First-principles data

hydroxylated (111) surface of bixbyite-type Y2O3 with a bridging OH coverage of 3.1 nm⁻², surface Y atom (bonded to 5 O, and to S of the adsorbate; 1.5 Å below the adsorbate-free surface's top heavy atom) beside reacted EtSH (split into C2H5S (on Y) and H (on O)), θ = 0.52 nm⁻²; PBEsol ΔSCF on r²SCAN+rVV10 geometries (remark: its lab check passed, but had no case like this; other products may be lower; less sure for a transition metal in a compound); binding energy offset of the yttrium 3d5/2 photoemission peak from the substrate's own peak 0.27 eV